Calculations on NaLi3(SO4)2 (#12) with HSE06 hybrid DFT yield a volume of 10.6 Å³ per atom.
Calculations on Rb2WAs2 (#72) with HSE06 hybrid DFT yield a calculated least direct gap of 0.61 eV.
With r2SCAN meta-GGA, we obtain for TeSeO6 (#148) a calculated band gap of 1.56 eV.
Calculations on LiMg5Mn2Se8 (I-4m2) with r2SCAN meta-GGA yield a magnetic moment of 0.56 μB per atom.